{"formula": "Cu₄LiNaK₂Se₄", "sg": "C2/m, no. 12", "xc": "DFT-HSE06", "remark": "doubtful: the cell and its end members may not have kept one structure", "energy relative to the composition-weighted average of KNaCu₂Se₂ and KLiCu₂Se₂ in their P-3m1 forms [meV per atom]": 13.50}